Calculated properties

CsScCdI$_{6}$ (P312, #149) was studied in DFT (r2SCAN) (remark: without LO-TO splitting), where its maximum zone-center phonon frequency (no LO-TO splitting) equals 215 1/cm.